Relaxed structures from a DFT study of VN (Fm-3m); in shear on (001) along [110]

They can include metastable forms, forms that only their symmetry keeps from distorting, and reference structures, such as a clean host or a free molecule. Many lattices were held, and may come from another functional.

The crystal (VN), relaxed in r2SCAN with its shear strain held at 1.4% and its other strains free:
{"group": "C2/m", "cell": {"a": 4.988, "b": 2.899, "c": 2.899, "beta": 124.72}, "sites": [["N", "2d", 0, 0.5, 0.5], ["V", "2a", 0, 0, 0]]}

The crystal (VN), relaxed in r2SCAN with its shear strain held at 3.5% and its other strains free:
{"group": "C2/m", "cell": {"a": 4.94, "b": 2.898, "c": 2.898, "beta": 123.89}, "sites": [["N", "2d", 0, 0.5, 0.5], ["V", "2a", 0, 0, 0]]}

The crystal (VN), relaxed in r2SCAN with its shear strain held at 7% and its other strains free:
{"group": "C2/m", "cell": {"a": 4.865, "b": 2.896, "c": 2.897, "beta": 122.44}, "sites": [["N", "2d", 0, 0.5, 0.5], ["V", "2a", 0, 0, 0]]}

The crystal (VN), relaxed in r2SCAN with its shear strain held at 10.5% and its other strains free:
{"group": "C2/m", "cell": {"a": 4.796, "b": 2.891, "c": 2.896, "beta": 120.94}, "sites": [["N", "2d", 0, 0.5, 0.5], ["V", "2a", 0, 0, 0]]}

The crystal (VN), relaxed in r2SCAN with its shear strain held at 14% and its other strains free:
{"group": "C2/m", "cell": {"a": 4.733, "b": 2.884, "c": 2.896, "beta": 119.38}, "sites": [["N", "2d", 0, 0.5, 0.5], ["V", "2a", 0, 0, 0]]}

The crystal (VN), relaxed in r2SCAN with its shear strain held at 17.5% and its other strains free:
{"group": "C2/m", "cell": {"a": 4.674, "b": 2.878, "c": 2.894, "beta": 117.75}, "sites": [["N", "2d", 0, 0.5, 0.5], ["V", "2a", 0, 0, 0]]}

The crystal (VN), relaxed in r2SCAN with its shear strain held at 21% and its other strains free:
{"group": "C2/m", "cell": {"a": 4.617, "b": 2.875, "c": 2.888, "beta": 116.04}, "sites": [["N", "2d", 0, 0.5, 0.5], ["V", "2a", 0, 0, 0]]}

The crystal (VN), relaxed in r2SCAN with its shear strain held at 24.5% and its other strains free:
{"group": "C2/m", "cell": {"a": 4.565, "b": 2.875, "c": 2.88, "beta": 114.26}, "sites": [["N", "2d", 0, 0.5, 0.5], ["V", "2a", 0, 0, 0]]}

The crystal (VN), relaxed in r2SCAN with its shear strain held at 28% and its other strains free:
{"group": "C2/m", "cell": {"a": 4.518, "b": 2.877, "c": 2.869, "beta": 112.39}, "sites": [["N", "2d", 0, 0.5, 0.5], ["V", "2a", 0, 0, 0]]}

The crystal (VN), relaxed in r2SCAN with its shear strain held at 31.5% and its other strains free:
{"group": "C2/m", "cell": {"a": 4.484, "b": 2.88, "c": 2.857, "beta": 110.43}, "sites": [["N", "2d", 0, 0.5, 0.5], ["V", "2a", 0, 0, 0]]}

The crystal (VN), relaxed in r2SCAN with its shear strain held at 35% and its other strains free:
{"group": "C2/m", "cell": {"a": 4.461, "b": 2.883, "c": 2.842, "beta": 108.39}, "sites": [["N", "2d", 0, 0.5, 0.5], ["V", "2a", 0, 0, 0]]}

The crystal (VN), relaxed in r2SCAN with its shear strain held at 42% and its other strains free:
{"group": "C2/m", "cell": {"a": 4.783, "b": 2.822, "c": 2.79, "beta": 102.9}, "sites": [["N", "2d", 0, 0.5, 0.5], ["V", "2a", 0, 0, 0]]}

The crystal (VN), relaxed in r2SCAN with its shear strain held at 40.25% and its other strains free:
{"group": "C2/m", "cell": {"a": 4.486, "b": 2.877, "c": 2.82, "beta": 105.12}, "sites": [["N", "2d", 0, 0.5, 0.5], ["V", "2a", 0, 0, 0]]}

The crystal (VN), relaxed in r2SCAN with its shear strain held at 38.5% and its other strains free:
{"group": "C2/m", "cell": {"a": 4.471, "b": 2.879, "c": 2.828, "beta": 106.23}, "sites": [["N", "2d", 0, 0.5, 0.5], ["V", "2a", 0, 0, 0]]}

The crystal (VN), relaxed in PBEsol with its shear strain held at 1.4% and its other strains free:
{"group": "C2/m", "cell": {"a": 4.956, "b": 2.88, "c": 2.88, "beta": 124.72}, "sites": [["N", "2d", 0, 0.5, 0.5], ["V", "2a", 0, 0, 0]]}

The crystal (VN), relaxed in PBEsol with its shear strain held at 3.5% and its other strains free:
{"group": "C2/m", "cell": {"a": 4.909, "b": 2.88, "c": 2.88, "beta": 123.89}, "sites": [["N", "2d", 0, 0.5, 0.5], ["V", "2a", 0, 0, 0]]}

The crystal (VN), relaxed in PBEsol with its shear strain held at 7% and its other strains free:
{"group": "C2/m", "cell": {"a": 4.833, "b": 2.878, "c": 2.879, "beta": 122.46}, "sites": [["N", "2d", 0, 0.5, 0.5], ["V", "2a", 0, 0, 0]]}

The crystal (VN), relaxed in PBEsol with its shear strain held at 10.5% and its other strains free:
{"group": "C2/m", "cell": {"a": 4.762, "b": 2.874, "c": 2.88, "beta": 120.99}, "sites": [["N", "2d", 0, 0.5, 0.5], ["V", "2a", 0, 0, 0]]}

The crystal (VN), relaxed in PBEsol with its shear strain held at 14% and its other strains free:
{"group": "C2/m", "cell": {"a": 4.698, "b": 2.867, "c": 2.882, "beta": 119.47}, "sites": [["N", "2d", 0, 0.5, 0.5], ["V", "2a", 0, 0, 0]]}

The crystal (VN), relaxed in PBEsol with its shear strain held at 17.5% and its other strains free:
{"group": "C2/m", "cell": {"a": 4.636, "b": 2.861, "c": 2.882, "beta": 117.9}, "sites": [["N", "2d", 0, 0.5, 0.5], ["V", "2a", 0, 0, 0]]}

The crystal (VN), relaxed in PBEsol with its shear strain held at 21% and its other strains free:
{"group": "C2/m", "cell": {"a": 4.577, "b": 2.859, "c": 2.878, "beta": 116.22}, "sites": [["N", "2d", 0, 0.5, 0.5], ["V", "2a", 0, 0, 0]]}

The crystal (VN), relaxed in PBEsol with its shear strain held at 24.5% and its other strains free:
{"group": "C2/m", "cell": {"a": 4.521, "b": 2.86, "c": 2.87, "beta": 114.46}, "sites": [["N", "2d", 0, 0.5, 0.5], ["V", "2a", 0, 0, 0]]}

The crystal (VN), relaxed in PBEsol with its shear strain held at 28% and its other strains free:
{"group": "C2/m", "cell": {"a": 4.47, "b": 2.864, "c": 2.859, "beta": 112.61}, "sites": [["N", "2d", 0, 0.5, 0.5], ["V", "2a", 0, 0, 0]]}

The crystal (VN), relaxed in PBEsol with its shear strain held at 31.5% and its other strains free:
{"group": "C2/m", "cell": {"a": 4.43, "b": 2.868, "c": 2.846, "beta": 110.66}, "sites": [["N", "2d", 0, 0.5, 0.5], ["V", "2a", 0, 0, 0]]}

The crystal (VN), relaxed in PBEsol with its shear strain held at 35% and its other strains free:
{"group": "C2/m", "cell": {"a": 4.403, "b": 2.874, "c": 2.831, "beta": 108.61}, "sites": [["N", "2d", 0, 0.5, 0.5], ["V", "2a", 0, 0, 0]]}

The crystal (VN), relaxed in PBEsol with its shear strain held at 42% and its other strains free:
{"group": "C2/m", "cell": {"a": 4.436, "b": 2.869, "c": 2.798, "beta": 104.19}, "sites": [["N", "2d", 0, 0.5, 0.5], ["V", "2a", 0, 0, 0]]}

The crystal (VN), relaxed in PBEsol with its shear strain held at 40.25% and its other strains free:
{"group": "C2/m", "cell": {"a": 4.4, "b": 2.877, "c": 2.807, "beta": 105.39}, "sites": [["N", "2d", 0, 0.5, 0.5], ["V", "2a", 0, 0, 0]]}

The crystal (VN), relaxed in PBEsol with its shear strain held at 38.5% and its other strains free:
{"group": "C2/m", "cell": {"a": 4.396, "b": 2.876, "c": 2.815, "beta": 106.48}, "sites": [["N", "2d", 0, 0.5, 0.5], ["V", "2a", 0, 0, 0]]}

The crystal (VN), relaxed in RPBE with its shear strain held at 1.4% and its other strains free:
{"group": "C2/m", "cell": {"a": 5.039, "b": 2.928, "c": 2.928, "beta": 124.72}, "sites": [["N", "2d", 0, 0.5, 0.5], ["V", "2a", 0, 0, 0]]}

The crystal (VN), relaxed in RPBE with its shear strain held at 3.5% and its other strains free:
{"group": "C2/m", "cell": {"a": 4.991, "b": 2.928, "c": 2.928, "beta": 123.89}, "sites": [["N", "2d", 0, 0.5, 0.5], ["V", "2a", 0, 0, 0]]}

The crystal (VN), relaxed in RPBE with its shear strain held at 7% and its other strains free:
{"group": "C2/m", "cell": {"a": 4.915, "b": 2.926, "c": 2.927, "beta": 122.44}, "sites": [["N", "2d", 0, 0.5, 0.5], ["V", "2a", 0, 0, 0]]}

The crystal (VN), relaxed in RPBE with its shear strain held at 10.5% and its other strains free:
{"group": "C2/m", "cell": {"a": 4.845, "b": 2.921, "c": 2.926, "beta": 120.94}, "sites": [["N", "2d", 0, 0.5, 0.5], ["V", "2a", 0, 0, 0]]}

The crystal (VN), relaxed in RPBE with its shear strain held at 14% and its other strains free:
{"group": "C2/m", "cell": {"a": 4.782, "b": 2.913, "c": 2.927, "beta": 119.39}, "sites": [["N", "2d", 0, 0.5, 0.5], ["V", "2a", 0, 0, 0]]}

The crystal (VN), relaxed in RPBE with its shear strain held at 17.5% and its other strains free:
{"group": "C2/m", "cell": {"a": 4.723, "b": 2.907, "c": 2.925, "beta": 117.77}, "sites": [["N", "2d", 0, 0.5, 0.5], ["V", "2a", 0, 0, 0]]}

The crystal (VN), relaxed in RPBE with its shear strain held at 21% and its other strains free:
{"group": "C2/m", "cell": {"a": 4.667, "b": 2.903, "c": 2.92, "beta": 116.06}, "sites": [["N", "2d", 0, 0.5, 0.5], ["V", "2a", 0, 0, 0]]}

The crystal (VN), relaxed in RPBE with its shear strain held at 24.5% and its other strains free:
{"group": "C2/m", "cell": {"a": 4.616, "b": 2.903, "c": 2.911, "beta": 114.26}, "sites": [["N", "2d", 0, 0.5, 0.5], ["V", "2a", 0, 0, 0]]}

The crystal (VN), relaxed in RPBE with its shear strain held at 28% and its other strains free:
{"group": "C2/m", "cell": {"a": 4.573, "b": 2.905, "c": 2.899, "beta": 112.36}, "sites": [["N", "2d", 0, 0.5, 0.5], ["V", "2a", 0, 0, 0]]}

The crystal (VN), relaxed in RPBE with its shear strain held at 31.5% and its other strains free:
{"group": "C2/m", "cell": {"a": 4.544, "b": 2.906, "c": 2.886, "beta": 110.37}, "sites": [["N", "2d", 0, 0.5, 0.5], ["V", "2a", 0, 0, 0]]}

The crystal (VN), relaxed in RPBE with its shear strain held at 35% and its other strains free:
{"group": "C2/m", "cell": {"a": 4.536, "b": 2.905, "c": 2.872, "beta": 108.28}, "sites": [["N", "2d", 0, 0.5, 0.5], ["V", "2a", 0, 0, 0]]}

The crystal (VN), relaxed in RPBE with its shear strain held at 38.5% and its other strains free:
{"group": "C2/m", "cell": {"a": 4.572, "b": 2.896, "c": 2.856, "beta": 106.02}, "sites": [["N", "2d", 0, 0.5, 0.5], ["V", "2a", 0, 0, 0]]}

The crystal (VN), relaxed in RPBE with its shear strain held at 42% and its other strains free:
{"group": "C2/m", "cell": {"a": 5.623, "b": 2.756, "c": 2.797, "beta": 100.84}, "sites": [["N", "2d", 0, 0.5, 0.5], ["V", "2a", 0, 0, 0]]}

The crystal (VN), relaxed in RPBE with its shear strain held at 36.4% and its other strains free:
{"group": "C2/m", "cell": {"a": 4.544, "b": 2.903, "c": 2.866, "beta": 107.4}, "sites": [["N", "2d", 0, 0.5, 0.5], ["V", "2a", 0, 0, 0]]}
